Computed values

| crystal | symmetry | case | functional | mean atomic volume [Å^3/atom] |
|---|---|---|---|---|
| trigonal Cd1 S3 Zn2 | P3m1 | at a pressure of 1.5 GPa | r2SCAN+rVV10 | 20.7 |
| double perovskite strontium aluminum niobate | - | - | r²SCAN | 11.8 |
| monoclinic cesium nitrite (CsNO2) | C2 | - | SevenNet-0+D3(BJ) (machine-learned potential) | 24.4 |
| tetragonal C4 Ge1 Pb5 | I-4m2 | under biaxial strain of +0.5% in the (001) plane | PET-OMat-S (machine-learned potential) | 21.8 |